Task: estimate the HSE06 hybrid DFT result for neutral V(Ga) (site 1 of 3) in Ga3AlN3P (#6) (supercell size: 32 atoms) (remark: doubtful: the moment doesn't fit the electron count, so bands are partly filled on this k-mesh).
Answer: calculated maximum bandgap in the neighbourhood of the Fermi energy 0.401 eV, calculated E_LUMO − E_HOMO 0.000 eV, total spin magnetic moment of the cell 0.500 Bohr magnetons and largest atomic spin magnetic moment 0.175 Bohr magnetons

Q: What does DFT (PBEsol) give for Se(As) in Al6N5As (#146) (substituted fraction x = 1/4)?
A: The calculated maximum bandgap in the neighbourhood of the Fermi energy is 2.088 eV and the calculated E_LUMO − E_HOMO is 0.000 eV.